Calculated properties

When a Ga atom (bonded to 4 O; to 5 O without the defect; 2.15 Å from the defect) at an O vacancy (charge +2; the missing O was bonded to 2 Ga and 1 Zn; nearest metals Ga at 2.1 Å, Zn at 2.2 Å, Ga at 2.6 Å, Zn at 3.0 Å and In at 3.2 Å) in InGaZnO₄ in the amorphous phase is calculated with DFT (r2SCAN) (remark: such values missed their lab check; a learned potential made the glass), the ⁷¹Ga QCC (C_Q) is -13.5 MHz and the EFG asymmetry parameter η is 0.74.
We ran DFT (r2SCAN) on an In atom (bonded to 6 O; 3.46 Å from the defect) at interstitial H (charge -1; as a hydroxyl; nearest metals Zn at 2.6 Å, In at 2.7 Å, In at 2.8 Å, Zn at 2.9 Å and In at 3.1 Å) in amorphous In-Zn mixed oxide with a molar In-to-Zn ratio of 2:1 (remark: such values missed their lab check, which had only other elements; a learned potential made the glass; it may ionize in a larger cell; metals trap two of the electrons, and in HSE06 such forms are almost never as stable as charge +1) and found that its ¹¹⁵In quadrupole coupling C_Q (eQV_zz/h) is 232 MHz and its EFG asymmetry parameter η is 0.36.
We ran r2SCAN+rVV10 with PBEsol's Born charges and ε∞ on La/Ta co-substituted rutile TiO₂ (1 La and 1 Ta per 8 f.u., each replacing one Ti) (stress-free P1 phase, most stable arrangement tested, ideal rutile frame with a ≤ b, single-domain state at fixed strain and 0 K) (remark: this method missed its lab check; the rutile cell is partly reconstructed; the cell is polar, so this may be a frozen ferroelectric's response; undoped rutile TiO2 comes out much too soft) and found that its average static dielectric constant is 38.5, its static dielectric tensor component ε_aa is 34.2, its b-axis static dielectric constant is 31.0 and its static ε_r along c is 50.2.
We ran LAK on r2SCAN geometries on an O atom (bonded to 1 In, 2 Ga and 1 Zn; 3.58 Å from the defect) at interstitial H (charge +1; as a hydroxyl; nearest metals Zn at 2.3 Å, Zn at 2.4 Å, Zn at 2.8 Å, In at 2.9 Å and Zn at 2.9 Å) in a-In–Ga–Zn–O with cation ratio In:Ga:Zn = 4:2:3 (remark: such values missed their lab check; a learned potential made the glass; the sign means little, as η is near 1) and found that its nuclear quadrupole coupling constant C_Q of ¹⁷O is -2.28 MHz.
We ran DFT-PBEsol on Zn-Hf co-doped wurtzite AlN with 8.33% Zn and 8.33% Hf on the cation sites ((0001) thin film under 0% biaxial strain, one quasirandom Al₄₀Zn₄Hf₄N₄₈ supercell, monodomain state) (remark: the same calculation in r2SCAN+rVV10 missed its lab check) and found that its effective piezoelectric coefficient d33,f of a clamped film along the film normal is 6.24 pm/V.
We ran ωB97M-V//ωB97X-D3(BJ) on gaseous TiCl3(NMe2) (name: trichloro(dimethylamido)titanium) and found that its Ti 3d component of the MO hosting the attached electron after geometry relaxation of the anion is 79 %, its Cl 3p component of the MO hosting the attached electron after geometry relaxation of the anion is 12 %, its fraction of the excess-electron orbital not spanned by the occupied free-atom shells at the anion equilibrium geometry is 8 % and its r_rms of the extra electron's orbital in the relaxed anion is 1.3 angstrom.
We ran RPBE on r2SCAN geometries on an Al_Si center in TiSi₂ (space group Fddd, No. 70) (remark: not checked against measurements) and found that its defect formation energy of dissolved Al, chemical potentials fixed by bulk Al and bulk Si is 0.37 eV.
When an interstitial H2 molecule in amorphous Ga-Zn oxide (Ga:Zn = 5:1) (mean over sites beside voids) is calculated with r2SCAN + transition-state theory (remark: a learned potential made the glass; not checked against measurements), the log10 of the rate per second for H₂ converting to one H on a metal site and a hydroxyl, lowest-barrier path, charge 0, at 100 °C is 0.6, the log10 of the rate per second for H₂ converting to one H on a metal site and a hydroxyl, lowest-barrier path, charge 0, at 250 °C is 3.9 and the log10 of the rate per second for H₂ converting to one H on a metal site and a hydroxyl, lowest-barrier path, charge 0, at 400 °C is 5.6.
When thermal ALD of RuAl on Al-terminated RuAl(100) from Ru(acac)2(CO)2, then Al(CH3CH(CH2)CH3)3 (doses: 10 Pa for 2 s then 100 Pa for 10 s, with 5 s purges, acac: acetylacetonate) is calculated with a mean-field microkinetic model on optB88-vdW//rev-vdW-DF2 (worse than guessing on published processes) (remark: this model missed its lab check; the model has no sink for the precursor's carbon, so any that stays limits growth; the cycles deposit an excess of the co-reactant's metal, off the film's composition, with solid Al2O3 favoured; the co-reactant alone keeps depositing its own metal), the net GPC (Al, 400 °C) is 1.1e+06 atoms/nm² and the net GPC (Ru, 400 °C) is 0.19 atoms/nm².
When the aqueous cleavage of the Ge-O bond of GeH(GeH3)2-OH (a cluster model of germanium) by HF with H3O⁺ (reactants plus 3 explicit H2O, preformed etchant complex conc. 1 M, associative mechanism) is calculated with PBE0-D3(BJ)/SMD//B3LYP-D4 (remark: this method missed its lab check; no saddle was found, so a constrained structure stands in for it), the Gibbs free energy of TS2 (Ge–O bond cleavage) relative to the separated reactants at 25 °C is 15.4 kJ/mol.
When the gas-phase reaction Ru(C4H6)(CO)3 → Ru(CO)3 + butadiene (C4H6: butadiene) is calculated with a collision-limit estimate on PBE0-D3(BJ) (remark: not checked against measurements), the log10(k∞,max/s⁻¹) at 200 °C is -9.5, the log10(k∞,max/s⁻¹) at 300 °C is -4.2 and the log10(k∞,max/s⁻¹) at 400 °C is -0.6.
We ran PBEsol on rescaled r2SCAN geometries on a freestanding (100) thin film (t = 1.07 nm) of Cu (space group Fm3̄m, No. 225) (6-layer slab at 300 K, current in the [001] direction) (remark: not checked against measurements) and found that its conductance per unit width in the ballistic limit (Fermi energy shifted by -0.2 eV) is 13.7 G₀/nm, its conductance per unit width in the ballistic limit (Fermi energy shifted by -0.1 eV) is 13.7 G₀/nm, its conductance per unit width in the ballistic limit (Fermi energy shifted by +0.1 eV) is 14.3 G₀/nm and its conductance per unit width in the ballistic limit (Fermi energy shifted by +0.2 eV) is 14.9 G₀/nm.
When Si_Zr-V_Zr pair in ZrSi (space group Cmcm, No. 63) is calculated with RPBE + transition-state theory with r2SCAN vibrations (remark: the same calculation in r2SCAN missed its lab check on diffusion in compounds; a lower path may exist), the base-10 logarithm of the c-axis defect diffusivity in cm²/s at 300 °C is -24.9.
We ran rev-vdW-DF2 on CH₂CC adsorbed on the Si-terminated NiSi₂(111) surface and found that its minimum adsorbate–surface C–Si distance is 1.83 angstrom, its maximum C-C bond length within the adsorbate is 1.43 angstrom and its C–H bond length in the adsorbate is 1.10 angstrom.
We ran DFT-PBEsol on Hf₀.₅Zr₀.₅O₂ with the monoclinic P21/c structure, Sr acceptors on 3.12% of the cation sublattice, O-site vacancies (1.56%) providing charge compensation (coherent with the (111) plane of the polar phase at 0% biaxial strain, in its own most stable orientation, one SQS supercell (Zr₁₆Hf₁₅SrO₆₃)) (remark: not checked against measurements; the monoclinic phase is strongly distorted) and found that its average clamped static dielectric constant is 27.7, its static out-of-plane κ at fixed strain, long axis ≈55° and twofold axis ≈55° from the film normal, normal within its acute angle is 23.5, its mean electronic dielectric constant is 5.06, its minimum principal static dielectric constant (clamped, constant strain) is 17.6, its middle eigenvalue of the static dielectric tensor at fixed strain is 24.8 and its maximum principal value of the clamped static dielectric tensor (constant strain) is 40.6.
We ran LAK on r2SCAN geometries on an O atom (bonded to 4 Ga; 3.69 Å from the defect) at an O vacancy (charge +2; the missing O was bonded to 3 Ga; nearest metals Ga at 2.0 Å, Ga at 2.2 Å, Ga at 2.4 Å, Zn at 3.1 Å and Ga at 3.1 Å) in amorphous Ga-Zn oxide (Ga:Zn = 2:1) (remark: such values missed their lab check; a learned potential made the glass) and found that its nuclear quadrupole coupling constant C_Q of ¹⁷O is 2.91 MHz.
When a free-standing Hf₀.₅Zr₀.₅O₂ slab (parent phase: polar orthorhombic Pca21, orientation: (100), cation layers: 6) (polar axis c, Hf and Zr in alternate planes, 1×2 cell, bare, doped with 1 La for Hf and 1 interstitial H per 51 Å² cell, dopants in the second cation layer at the face with the lower vacuum level before doping) is calculated with r2SCAN on r2SCAN+rVV10 geometries (remark: not checked against measurements; includes a move of the H to the surface), the dopant formation energy with H₂O and hexagonal La₂O₃ as sources and monoclinic HfO₂ as sink is -0.319 eV per La and the vacuum-level step of the doped film minus that of the undoped film (each as the originally higher-level face minus the other) is 0.74 eV.
We ran LAK ΔSCF on r2SCAN geometries on an O atom (bonded to 2 Hf at 1.97 to 2.01 Å and 1 Ti at 2.04 Å; 2.0 Å into the amorphous HfO2 from the electrode's outer plane) in a stack of a-HfO₂/a-SiO₂ capacitor with TiN(001) top and bottom electrodes and an extra 1.7 O atoms per nm² (remark: atoms' shifts narrowly missed their lab check; one small model of the interface; the shift's zero is unsure by a few tenths of an eV) and found that its O 1s peak shift toward higher binding energy from the average position in a-HfO₂ at 3 to 5.5 Å from the metal surface is -0.54 eV.
We ran DD-PBE0 on HSE06 geometries on a vacancy of O next to a vacancy of O in Si2N2O (space group Cmc21) (charge +1, spin 1/2, about Cs symmetry, nucleus: Si with 3 N at 1.69 to 1.70 Å, with the most spin, mean of 2 alike) (remark: this charge is never the stable one; the isotropic part lacks core polarization) and found that its ²⁹Si isotropic hf coupling (A_xx + A_yy + A_zz)/3 is -149 MHz and its anisotropic part b of the silicon-29 hyperfine interaction (where A∥ = a + 2b) is -22.1 MHz.
We ran PBEsol ΔSCF on r2SCAN+rVV10 geometries on a C atom (bonded to 3 F, and to Ru of the surface) of intact adsorbed CF3 on bare Ru(0001) (coverage 0.99 per nm²) (remark: its lab check passed, but had no case like this) and found that its C 1s core-level binding energy relative to E_F (calibrated against one experimental peak) is 289.44 eV.
We ran ωB97X-D3(BJ) on gaseous SiF2Br2 (name: dibromodifluorosilane) and found that its distance between the central Si atom and a coordinating F atom is 1.577 angstrom, its distance between the central Si atom and a coordinating Br atom is 2.167 angstrom, its Br-Si-Br bond angle is 112 deg, its Br–Si–F angle is 109 deg and its F-Si-F bond angle is 108 deg.
When a free-standing (111) film of 5 cation layers cut from monoclinic (P21/c) HfO2 (with 1 × (O added as a peroxide) on each face per 49 Å² cell) is calculated with r2SCAN+rVV10 (remark: not checked against measurements), the mean bond length of peroxide O bound to 1 cation (at the surface) is 2.13 Å, the mean Bader charge of peroxide O bound to 1 cation (at the surface) is -0.65 e, the mean bond length of peroxide O bound to 2 cations (at the surface) is 2.14 Å and the mean Bader charge of peroxide O bound to 2 cations (at the surface) is -0.74 e.
When the gas-phase EI fragmentation pathway TiOBr + e⁻ → TiBr + O⁺ + 2e⁻ is calculated with PBE0-D3(BJ)//ωB97X-D3(BJ) (remark: not checked against measurements), the thermochemical onset at 0 K is 20.60 eV.
When Ti2AlN (space group P63/mmc) ((0001) top surface, current in that plane and perpendicular to [11-20], single crystal with fully diffuse surfaces) is calculated with r2SCAN + a Boltzmann size-effect model (remark: not checked against measurements; its bulk resistivity comes from a calculation that missed its lab check), the ρ(295 K) of a square wire, w = h = 5 nm is 36.6 micro-ohm cm, the ρ(295 K) of a square wire, w = h = 10 nm is 26.1 micro-ohm cm and the ρ(295 K) of a square wire, w = h = 20 nm is 20.7 micro-ohm cm.
When an isolated neutral Kr–Nb atom pair (lowest electronic state identified) is calculated with scalar-relativistic r2SCAN, the gap from the lowest to the next electron configuration found with the atoms 0.3 Å apart is 0.28 eV, the gap from the lowest to the next electron configuration found with the atoms 0.45 Å apart is 0.26 eV, the gap from the lowest to the next electron configuration found with the atoms 0.6 Å apart is 0.11 eV, the gap from the lowest to the next electron configuration found with the atoms 0.7 Å apart is 0.02 eV, the gap from the lowest to the next electron configuration found with the atoms 0.8 Å apart is 0.47 eV and the gap from the lowest to the next electron configuration found with the atoms 0.9 Å apart is 0.64 eV.
When C on Si's site next to Zn on Si's site in diamond cubic Si (space group Fd-3m) (charge -1, spin 1/2, about Cs symmetry, nucleus: Si with 4 Si at 2.36 to 2.37 Å, 3.88 Å from the atom with the most spin, mean of 2 alike) is calculated with DD-PBE0 on HSE06 geometries (remark: the isotropic part lacks core polarization), the ²⁹Si isotropic hf coupling (A_xx + A_yy + A_zz)/3 is -7.08 MHz and the anisotropic part b of the silicon-29 hyperfine interaction (where A∥ = a + 2b) is -2.41 MHz.
When an interstitial O atom in a stack of amorphous Al₂O₃ between two W(110) electrodes, with 6.2 excess O atoms per nm² (1.3 Å from the outermost atomic plane of the electrode at interface 2, 8.8×10¹³ cm⁻²) is calculated with DFT (r2SCAN) (remark: one site in one model; not checked against measurements), the ΔE_f at the gate-electrode Fermi level, O₂ molecules as reference is -4.10 eV.
We ran scalar-relativistic MP2 on an isolated neutral Mg–I atom pair (lowest electronic state found, head-on collision, vs. center-of-mass energy) (remark: not checked against measurements) and found that its closest-approach distance at 1000 eV is 0.536 angstrom and its closest-approach distance at 3000 eV is 0.359 angstrom.
When polar orthorhombic (Pca21) Hf0.5Zr0.5O2 with Eu on 18.8% of the cation sites and compensating vacancies on 4.69% of the O sites (stress-free, one quasi-random Hf13Zr13Eu6O61 cell, single domain, axis 1 the long one and 3 along the polarization as counted from fluorite) is calculated with r2SCAN+rVV10 (remark: not checked against measurements; the polar phase is strongly distorted; a more distorted form of the stress-free polar phase is lower), the elastic constant C44 is 60 GPa, the elastic constant C55 is 65 GPa and the elastic constant C66 is 79 GPa.
When Al on Ga's site at the antiphase boundary on (110) in GaP (space group F-43m) (after sliding sideways from the ideal structure, charge 0) is calculated with r2SCAN (VASP), the ΔV_rel at a site remote from the fault plane is 0.3 Å3.
When gaseous AlMe(acac) (name: (acetylacetonato)(methyl)aluminium) is calculated with ωB97X-D3(BJ), the distance between the central Al atom and a coordinating C atom is 1.966 angstrom, the distance between the central Al atom and a coordinating O atom is 1.857 angstrom, the C–Al–O angle is 108 deg and the O-Al-O bond angle is 94 deg.
We ran r2SCAN ΔSCF on HSE06 geometries on a Si atom (bonded to 1 O at 1.65 Å and 3 Si at 2.31 to 2.38 Å; 1.7 Å from the defect's centre; 1.2 Å into the Si from the interface) at an O vacancy with added H (charge -1; 1.1 Å into the Si from the interface) in a stack of SiO₂ film on the Si(001) substrate in model 2 (remark: atoms' shifts narrowly missed their lab check; one small model of the interface; the passivant doesn't stay bonded at the defect; the frozen core made Si's shifts 12% too large in test molecules) and found that its Si 2p core-level shift relative to the same atom in the defect-free structure is -1.25 eV.